Simulation summary

pyrite-type palladium diselenide, neutral vacancy on the Se sublattice, 24-atom cell by PBEsol => density of states within about 0.4 eV of the Fermi energy 0.589 states/eV per atom
4H-carborundum by HSEsol => calculated minimum vertical band gap 4.322 eV; vs measured: SiC (3C, F-43m): smallest direct gap = 6.0 eV (298 K)
SnGe15 (P3m1), neutral vacancy on the Ge sublattice (site 3 of 15), 48-atom cell, Sn-rich by PBEsol => defect formation energy 2.22 eV
Na2Li2ScNbN4 (Pm) by PBEsol (remark: doubtful: the cell and its end members may not have kept one structure) => ΔH_mix relative to Li4ScNbN4 (P2/m) and Na4ScNbN4 (P2/m) 21.90 meV/atom
Ga3PAsSb (P3m1) by PBEsol (remark: doubtful) => elastic tensor component C44 34.28 GPa, Poisson's ratio (Hill) 0.258, HV (empirical estimate) 5.677 GPa, longitudinal wave velocity of the polycrystalline aggregate 4.751 km/s, polycrystalline transverse sound velocity 2.714 km/s, Debye temperature from elastic constants 312.6 K
Hf2ZrC3 (P-3m1), W substituting for Zr, 1 in 4 by SevenNet-l3i5 (machine-learned potential) => ΔE_sub 1.67 eV
TiSiC2 (P3m1), Ti-site Ta (site 2 of 3), 1 in 9 by PBEsol (remark: doubtful: the moment doesn't fit the electron count, so bands are partly filled on this k-mesh) => net spin magnetisation per cell 0.747 μ_B, highest spin magnetic moment among all atomic sites 0.163 μ_B
marcasite-type FeSe2 (Pnnm), (100) surface, 7.0 Å film by MACE-MPA-0 (machine-learned potential) => surface energy per unit area 1.16 J m⁻²
rock-salt scandium(III) nitride(001) surface, 8.9 Å film by r2SCAN => valence band maximum below the vacuum level 3.64 eV
Al2NAs (P3m1) by PBEsol => atomic volume 16.0 Å³ per atom
Sn3H, atomically thin sheet, with Br for the outermost H by MS2 => E_vac − EF 5.81 eV
Hf3ZrSe8 (C2/m), atomically thin sheet, 1 layer by HSE06@PBE => calculated minimum vertical band gap 1.427 eV